crystal  case  theory  remark  equilibrium charge state for any Fermi level position in the Si gap [e]
an O vacancy near the interface of SiO2 on Si(110)  0.9 Å into the amorphous SiO2 from interface 2, at a site bonded to 2 Si  TASK  one site in one model; shallow levels aren't counted  0.00
interstitial O in the Si4O5N2/Si(001) interface region  0.9 Å into the Si from interface 2, bonded to 2 Si at charge 0  HSE06  one site in one model; shallow levels aren't counted  0.00
Si₂N dangling-bond center near the Si(001)–Si3N4 interface after H addition  d_int = 0.1 Å (in Si, from interface #2)  r2SCAN  one site in one model; shallow levels aren't counted; a lower structure may be missing  0.00
O vacancy near the interface of HfO2/SiO2 on the Si(001) substrate  depth 2.6 Å in a-SiO2 from interface 4, the lower face of Si(001), with 2 Si nearest neighbours  HSE06  one site in one model; shallow levels aren't counted; includes a wider rearrangement of the stack  0.00
Si DB with N_2O backbonding near the Si2N2O/Si(001) interface  z = 3.4 Å into amorphous Si2N2O, with z = 0 at interface 2  r2SCAN  one site in one model; shallow levels aren't counted  1
dangling bond on a Si atom back-bonded to three Si atoms, with Cl added, near the interface between HfO2 and Si(001)  0.6 Å into the silicon from its upper (001) interface with HfO2 (interface 1)  HISS  one site in one model; shallow levels aren't counted; a lower structure may be missing  0.00
an O vacancy near the interface of Hf0.5Zr0.5O2/SiO2 on Si(001)  0.1 Å into the amorphous Hf0.5Zr0.5O2 from interface 3, the second interface of SiO2 with Hf0.5Zr0.5O2, at a site bonded to 1 Si + 1 Zr  r2SCAN  one site in one model; shallow levels aren't counted  0.00